Computed values

Task: estimate the DFT (r2SCAN) result for LaRh2ZnIn2 [Cccm].
Answer: E_form -0.55 eV/atom

Task: estimate the DFT (r2SCAN) result for Cu2CdSiTe3Se [Cm].
Answer: E_form -0.28 eV/atom

Q: What does LAK give for CdSnPAs [I2_12_12_1] (remark: doubtful: it includes the strain energy of another functional's geometry)?
A: The E_form is -0.20 eV/atom.

Q: What does rMS-RPBEl give for Cs2MnF2Cl4 [I4/mmm]?
A: The E_form is -1.85 eV/atom.

Task: estimate the DFT (r2SCAN) result for FeGa2Si [P6_3/mmc].
Answer: E_form 0.06 eV/atom

Task: estimate the rSCAN result for hR24-WB3 [R-3m].
Answer: E_form -0.31 eV/atom

Task: estimate the hybrid DFT (HSE06) result for Ga4SnBi2Se [I-42m].
Answer: E_form -0.14 eV/atom

Task: estimate the DFT (LDA) result for Rh4Cu [I4/m].
Answer: E_form 0.06 eV/atom

Task: estimate the RPA@r²SCAN result for LiScSn2O6 [R3].
Answer: E_form -2.42 eV/atom

Q: What does RPA@r²SCAN give for AgInRuH6 [P312]?
A: The E_form is 0.19 eV/atom.

Task: estimate the DFT (PBEsol) result for BaSeS [Cmcm] (remark: doubtful: it includes the strain energy of another functional's geometry).
Answer: E_form -1.37 eV/atom

Task: estimate the r²SCAN+rVV10 result for Cu4Cd2SiGeS8 [Pm].
Answer: E_form -0.64 eV/atom

Q: What does DFT (PBEsol) give for CuInSb [P4/nmm]?
A: The E_form is 0.05 eV/atom.

Q: What does DFT (PBEsol) give for BaLuCu2Ge2 [P-3m1]?
A: The E_form is -0.57 eV/atom.

Task: estimate the PET-OMat-S+D3(BJ) (machine-learned potential) result for NaLi2Ag3C6 [R32].
Answer: E_form 0.44 eV/atom

Q: What does hybrid DFT (HSE06) give for Y2InP [R-3m] (remark: doubtful: it includes the strain energy of another functional's geometry)?
A: The E_form is -1.18 eV/atom.

Task: estimate the DFT (PBEsol) result for Y4CuAg3Sn2 [Cm].
Answer: E_form -0.50 eV/atom

Q: What does hybrid DFT (HSE06) give for InNbO4 [I-4m2]?
A: The E_form is -2.32 eV/atom.

Task: estimate the SG4 result for Bi2S2BrI [Pmm2] (remark: doubtful: it includes the strain energy of another functional's geometry).
Answer: E_form -0.51 eV/atom

Q: What does DFT (r2SCAN) give for V7Ge [Pm-3]?
A: The E_form is -0.21 eV/atom.

Q: What does DFT (PBEsol) give for KYO2 [P6_3/mmc]?
A: The E_form is -2.83 eV/atom.

Task: estimate the PET-OMat-S (machine-learned potential) result for TaPdTe3S [P3m1] (remark: doubtful: it includes the strain energy of another functional's geometry).
Answer: E_form -0.25 eV/atom

Task: estimate the hybrid DFT (HSE06) result for Sc4PdAg3 [P4/mmm] (remark: doubtful: it includes the strain energy of another functional's geometry).
Answer: E_form -0.47 eV/atom

Q: What does PET-MAD-S 1.6 (machine-learned potential) give for Tl2SCl6 [Immm]?
A: The E_form is -0.72 eV/atom.